Ru(CH3C(CH)CHC(CH2)CH3)(EtCp) adsorbed on Ru(10-15) by rev-vdW-DF2 (remark: this method missed its lab check) => formation energy relative to Ru(s), CH4(g) and H2(g) 9.14 eV
As vacancy near where Al2O3 meets the cation-terminated (001) face of In0.5Ga0.5As, within the In0.5Ga0.5As layer, 7.9 Å from its lower (001) face (cation-terminated) adjoining Al2O3 at interface 2, first shell 2 Ga + 2 In by HSE06 (remark: one site in one model; one charge is only metastable; the defect moves or rebonds away from this site; not converged with the cell's size; this method missed its lab check; includes rebonding) => configuration-coordinate difference ΔQ between the -1 and -3 charge states 12.7 amu^½ Å
α-quartz SiO2 (P3221), As on Si's site next to F on O's site, charge +1, spin 1/2, about C1 symmetry, nucleus: O with 1 Si at 1.67 Å and 1 As at 1.71 Å, 1.71 Å from the atom with the most spin by r2SCAN on HSE06 geometries (remark: this charge is never the stable one) => ¹⁷O quadrupolar coupling constant C_Q -7.64 MHz, Voronoi atomic spin population ρ 0.156 electrons
nonpolar orthorhombic Pbcn polymorph of HfO2 at an Ce cation fraction of 6.25%, epitaxial constraint: polar phase (001), biaxial strain -1%, orientation of lowest energy for this phase, 1 SQS, Hf30Ce2O64 by r²SCAN (remark: not checked against measurements) => pseudocubic short-axis length 5.007 Å, b_pc (a_pc ≤ b_pc ≤ c_pc) 5.216 Å, longest pseudocubic axis 5.696 Å